First-principles data

We ran r2SCAN on wz-GaN with a cation-site Y concentration of 25% (stress-free, one quasi-random Ga36Y12N48 cell, uniform polarization reversal through the layered hexagonal structure) (remark: the same calculation in r2SCAN+rVV10 missed its lab check; real films switch at far lower fields) and found that its intrinsic coercive field for forward switching, from the steepest slope of the energy path is 28.1 MV/cm and its intrinsic coercive field for backward switching, from the steepest slope of the energy path is 26.0 MV/cm.
We ran r2SCAN on polar orthorhombic (Pca21) HfO<sub>2</sub> with Si on 3.12% of the cation sites (stress-free, one quasi-random Hf31SiO64 cell, uniform polarization reversal with oxygen crossing the cation planes, through Pbcm) (remark: the same calculation in r2SCAN+rVV10 missed its lab check; real films switch at far lower fields) and found that its intrinsic coercive field for forward switching, from the steepest slope of the energy path is 20.4 MV/cm and its intrinsic coercive field for backward switching, from the steepest slope of the energy path is 20.4 MV/cm.
When polar orthorhombic (Pca21) Hf0.5Zr0.5O2 with Y on 6.25% of the cation sites and compensating vacancies on 1.56% of the O sites ((111) film at -3% biaxial strain, one quasi-random Hf15Zr15Y2O63 cell, uniform polarization reversal with the polar and spacer layers swapping roles) is calculated with r2SCAN (remark: the same calculation in r2SCAN+rVV10 missed its lab check; real films switch at far lower fields), the intrinsic coercive field for forward switching, from the steepest slope of the energy path is 8.4 MV/cm and the intrinsic coercive field for backward switching, from the steepest slope of the energy path is 4.8 MV/cm.
We ran LDA on (Mg, Nb)-codoped w-GaN with Mg on 4.17% and Nb on 2.08% of cation sites (stress-free, one quasi-random Ga45Mg2NbN48 cell, uniform polarization reversal through the layered hexagonal structure) (remark: the same calculation in r2SCAN+rVV10 missed its lab check; real films switch at far lower fields) and found that its intrinsic coercive field for forward switching, from the steepest slope of the energy path is 36.9 MV/cm and its intrinsic coercive field for backward switching, from the steepest slope of the energy path is 37.0 MV/cm.
When polar orthorhombic Hf<sub>0.5</sub>Zr<sub>0.5</sub>O<sub>2</sub> (space group 29) with cation-site Mg at 3.12% and compensating O vacancies on 1.56% of the O sublattice ((001) film at -3% biaxial strain, one quasi-random Zr16Hf15MgO63 cell, uniform polarization reversal with oxygen crossing the cation planes, through Pbcm) is calculated with LDA (remark: the same calculation in r2SCAN+rVV10 missed its lab check; real films switch at far lower fields), the intrinsic coercive field for forward switching, from the steepest slope of the energy path is 18.8 MV/cm and the intrinsic coercive field for backward switching, from the steepest slope of the energy path is 18.4 MV/cm.
When wz-AlN with a cation-site Gd concentration of 16.7% ((0001) film at +2% biaxial strain, one quasi-random Al40Gd8N48 cell, uniform polarization reversal through the layered hexagonal structure) is calculated with r2SCAN (remark: the same calculation in r2SCAN+rVV10 missed its lab check; real films switch at far lower fields), the intrinsic coercive field for forward switching, from the steepest slope of the energy path is 27.6 MV/cm and the intrinsic coercive field for backward switching, from the steepest slope of the energy path is 27.2 MV/cm.
We ran r2SCAN+rVV10 on polar o-ZrO<sub>2</sub> with 6.25% of the cations replaced by Y, placed by filling adjacent cation planes normal to its b axis in turn, and 1.56% of the O sites vacant for compensation (stress-free, Zr30Y2O63 cell, uniform polarization reversal with the polar and spacer layers swapping roles) (remark: this method missed its lab check; real films switch at far lower fields) and found that its intrinsic coercive field for forward switching, from the steepest slope of the energy path is 7.5 MV/cm and its intrinsic coercive field for backward switching, from the steepest slope of the energy path is 6.6 MV/cm.
We ran LDA on polar orthorhombic (Pca21) ZrO<sub>2</sub> with Si on 6.25% of the cation sites ((111) film at +1% biaxial strain, one quasi-random Zr30Si2O64 cell, uniform polarization reversal with oxygen crossing the cation planes, through Pbcm) (remark: the same calculation in r2SCAN+rVV10 missed its lab check; the polar phase is strongly distorted; real films switch at far lower fields) and found that its intrinsic coercive field for forward switching, from the steepest slope of the energy path is 15.7 MV/cm and its intrinsic coercive field for backward switching, from the steepest slope of the energy path is 22.9 MV/cm.
When Sc,Ta-codoped polar orthorhombic HfO<sub>2</sub> (Pca2₁) with 6.25% Sc and 6.25% Ta on the cation sites (stress-free, one quasi-random Hf28Sc2Ta2O64 cell, uniform polarization reversal through the tetragonal structure) is calculated with r2SCAN (remark: the same calculation in r2SCAN+rVV10 missed its lab check; real films switch at far lower fields), the intrinsic coercive field for forward switching, from the steepest slope of the energy path is 16.3 MV/cm and the intrinsic coercive field for backward switching, from the steepest slope of the energy path is 20.5 MV/cm.
We ran r2SCAN+rVV10 on polar orthorhombic (Pca21) HfO2 with La on 6.25% of the cation sites and Ta on 6.25% of the cation sites (stress-free, one quasi-random Hf28La2Ta2O64 cell, uniform polarization reversal with oxygen crossing the cation planes, through Pbcm) (remark: this method missed its lab check; real films switch at far lower fields) and found that its intrinsic coercive field for forward switching, from the steepest slope of the energy path is 17.5 MV/cm and its intrinsic coercive field for backward switching, from the steepest slope of the energy path is 16.8 MV/cm.
When (Ca, Zr)-codoped w-Al<sub>0.75</sub>Sc<sub>0.25</sub>N with Ca on 2.08% and Zr on 2.08% of cation sites (stress-free, one quasi-random Al34Sc12ZrCaN48 cell, uniform polarization reversal through the layered hexagonal structure) is calculated with r2SCAN+rVV10 (remark: this method missed its lab check; real films switch at far lower fields), the intrinsic coercive field for forward switching, from the steepest slope of the energy path is 17.0 MV/cm and the intrinsic coercive field for backward switching, from the steepest slope of the energy path is 15.8 MV/cm.
When La-substituted wurtzite AlN (16.7% of all cation sites) with neighboring c-plane cation layers filled one by one (stress-free, Al40La8N48 cell, uniform polarization reversal through the layered hexagonal structure) is calculated with r2SCAN (remark: the same calculation in r2SCAN+rVV10 missed its lab check; real films switch at far lower fields), the intrinsic coercive field for forward switching, from the steepest slope of the energy path is 35.7 MV/cm and the intrinsic coercive field for backward switching, from the steepest slope of the energy path is 35.8 MV/cm.
We ran r2SCAN+rVV10 on polar orthorhombic (Pca21) Hf<sub>0.25</sub>Zr<sub>0.75</sub>O<sub>2</sub> with Ge on 6.25% of the cation sites (stress-free, one quasi-random Zr23Hf7Ge2O64 cell, uniform polarization reversal through the tetragonal structure) (remark: this method missed its lab check; real films switch at far lower fields) and found that its intrinsic coercive field for forward switching, from the steepest slope of the energy path is 8.5 MV/cm and its intrinsic coercive field for backward switching, from the steepest slope of the energy path is 6.8 MV/cm.
We ran LDA on polar orthorhombic (Pca21) Hf0.5Zr0.5O2 with Ti on 9.38% of the cation sites (stress-free, one quasi-random Zr15Hf14Ti3O64 cell, uniform polarization reversal with the polar and spacer layers swapping roles) (remark: the same calculation in r2SCAN+rVV10 missed its lab check; another path to the same state is lower; real films switch at far lower fields) and found that its intrinsic coercive field for forward switching, from the steepest slope of the energy path is 16.8 MV/cm and its intrinsic coercive field for backward switching, from the steepest slope of the energy path is 17.1 MV/cm.
When vacancy-compensated, anion-doped Pca2₁ HfO<sub>2</sub> with N on 3.12% of anion sites and 1.56% of O sites empty (stress-free, Hf32O61N2 cell, uniform polarization reversal with oxygen crossing the cation planes, through Pbcm) is calculated with LDA (remark: the same calculation in r2SCAN+rVV10 missed its lab check; real films switch at far lower fields), the intrinsic coercive field for forward switching, from the steepest slope of the energy path is 21.6 MV/cm and the intrinsic coercive field for backward switching, from the steepest slope of the energy path is 20.9 MV/cm.
When 75% Zr-substituted polar orthorhombic HfO<sub>2</sub> (Pca21) with layer-by-layer dopant filling of adjacent cation planes normal to a (stress-free, Zr24Hf8O64 cell, uniform polarization reversal through the tetragonal structure) is calculated with LDA (remark: the same calculation in r2SCAN+rVV10 missed its lab check; real films switch at far lower fields), the intrinsic coercive field for forward switching, from the steepest slope of the energy path is 12.8 MV/cm and the intrinsic coercive field for backward switching, from the steepest slope of the energy path is 12.8 MV/cm.